DFT results

Task: estimate the r2SCAN result for the Nb-V-Ir compound NbV2Ir (space group P42/mmc).
Answer: density of states at the Fermi level 0.56 per eV per atom

Q: What does r2SCAN give for Au2AgMg3YGd2 (space group Amm2)?
A: The density of states at the Fermi level is 0.71 per eV per atom.

Task: estimate the r2SCAN result for the Ti-Ta-W compound TiTa4W3 (space group Pmmm).
Answer: density of states at the Fermi level 0.84 per eV per atom

Task: estimate the r²SCAN+rVV10 result for the Sr-Ni compound Sr2Ni (space group Pnma).
Answer: density of states at the Fermi level 0.60 per eV per atom

Q: What does r²SCAN+rVV10 give for LaYBiAs (space group R3m)?
A: The density of states at the Fermi level is 0.11 per eV per atom.

Q: What does r2SCAN give for PdHg (space group P213)?
A: The density of states at the Fermi level is 0.41 per eV per atom.

Task: estimate the r2SCAN result for Y15C19 (space group P4/mnc).
Answer: density of states at the Fermi level 0.25 per eV per atom

Q: What does r2SCAN give for La11Mg9Co4 (space group Cmmm)?
A: The density of states at the Fermi level is 0.71 per eV per atom.

Q: What does r2SCAN give for the Ca-Ag-Zn-Al compound CaAgZn2Al2 (space group P-3m1)?
A: The density of states at the Fermi level is 0.32 per eV per atom.

Q: What does r2SCAN give for EuRa2TeO6 (space group Fm-3m)?
A: The density of states at the Fermi level is 0.10 per eV per atom.

Task: estimate the r2SCAN result for the Hf-Ni-Rh-Sn compound HfNiRhSn (space group F-43m).
Answer: density of states at the Fermi level 0.61 per eV per atom

Task: estimate the r2SCAN result for the La-Au-In compound La2Au3In5 (space group Cmc21).
Answer: density of states at the Fermi level 0.42 per eV per atom

Q: What does r2SCAN give for the Ta-Nb-Au compound Ta3NbAu (space group P-1)?
A: The density of states at the Fermi level is 0.89 per eV per atom.

Q: What does r2SCAN give for BaPt2Ge2 (barium platinum germanide) (space group Cmcm)?
A: The density of states at the Fermi level is 0.27 per eV per atom.

Q: What does r2SCAN give for Eu6RuO12 (europium ruthenium oxide) (space group R-3)?
A: The density of states at the Fermi level is 0.56 per eV per atom.

Task: estimate the r2SCAN result for the Hf-Ti-Sn compound HfTi6Sn4 (space group R-3m).
Answer: density of states at the Fermi level 0.60 per eV per atom